DFT results

We ran HSE06 with spin–orbit coupling on Ca3AlAs3 (Pnma, no. 62) and found that its intrinsic electrical conductivity in the a direction divided by the relaxation time at 600 K is 1e-05 ×10¹⁸ per Ω m s, its intrinsic electrical conductivity in the a direction divided by the relaxation time at 900 K is 0.0012 ×10¹⁸ per Ω m s, its undoped electrical conductivity over relaxation time along the b axis at 600 K is 3.6e-05 ×10¹⁸ per Ω m s, its undoped electrical conductivity over relaxation time along the b axis at 900 K is 0.0046 ×10¹⁸ per Ω m s, its conductivity-to-relaxation-time ratio (undoped, c direction, 600 K) is 8.5e-06 ×10¹⁸ per Ω m s and its conductivity-to-relaxation-time ratio (undoped, c direction, 900 K) is 0.00085 ×10¹⁸ per Ω m s.